{"compound": "second transition state in the aqueous cleavage of the Ge-H bond of Ge(OH)3-H by OH⁻", "system": "3 further explicit waters, etchant at 1 mol/L, associative path; at this point: Ge-H breaks", "method": "ωB97M-V/SMD//B3LYP-D4", "Ge-H Wiberg bond order (bond to the leaving group)": 0.12, "intrinsic atomic orbital charge on the central Ge [e]": 1.71, "intrinsic atomic orbital charge on the leaving H [e]": -0.44}
{"compound": "first transition state in the aqueous cleavage of the Ge-H bond of GeH(SiH3)(OH)-H (a cluster model of SiGe) by HF2⁻", "system": "3 further explicit waters, etchant at 1 mol/L, associative path; at this point: Ge-F forms and 2 H transfers", "method": "ωB97M-V/SMD//B3LYP-D4", "Ge-H Wiberg bond order (bond to the leaving group)": 0.93, "intrinsic atomic orbital charge on the central Ge [e]": 0.64, "intrinsic atomic orbital charge on the leaving H [e]": -0.11, "Ge-F Wiberg bond order (forming bond)": 0.10}
{"compound": "first intermediate in the aqueous cleavage of the Ge-H bond of Ge(SiH3)F2-H (a cluster model of SiGe) by OH⁻", "system": "3 further explicit waters, etchant at 1 mol/L, associative path; at this point: adduct", "method": "ωB97M-V/SMD//B3LYP-D4", "Ge-H Wiberg bond order (bond to the leaving group)": 0.90, "intrinsic atomic orbital charge on the central Ge [e]": 1.08, "intrinsic atomic orbital charge on the leaving H [e]": -0.12, "Ge-O Wiberg bond order (new bond)": 0.69}
{"compound": "transition state in the aqueous oxidation of the Ge-H bond of Ge(SiH3)(OH)2-H (a cluster model of SiGe) by H2O2", "system": "3 further explicit waters, etchant at 1 mol/L, one-step oxidation; at this point: Ge-O forms, H-O forms, Ge-H breaks, O-O breaks and 4 H transfers", "method": "ωB97M-V/SMD//B3LYP-D4", "remark": "probably too high, as this functional overestimates saddles with a long O-O bond", "Ge-H Wiberg bond order (bond to the leaving group)": 0.56, "intrinsic atomic orbital charge on the central Ge [e]": 1.03, "intrinsic atomic orbital charge on the leaving H [e]": 0.02, "Ge-O Wiberg bond order (forming bond)": 0.11}